First-principles data

[DD-PBE0 on HSE06 geometries] HfO2 (space group Pca21), Ti on Hf's site next to a vacancy of O, charge -2, spin 1, on the O site with 4 Hf at a mean 2.18 Å, about C1 symmetry, nucleus: Hf with 6 O at 2.03 to 2.23 Å, 3.72 Å from the atom with the most spin (remark: the electron may be partly the host's own): atomic spin population (Voronoi partitioning) = 0.021 electrons
[DD-PBE0 on HSE06 geometries] 4H-SiC (space group P63mc), interstitial Ir, 4H polytype, charge 0, spin 1/2, about C1 symmetry, nucleus: Si with 4 C at 1.77 to 1.89 Å, 1.77 Å from the atom with the most spin: atomic spin population (Voronoi partitioning) = 0.029 electrons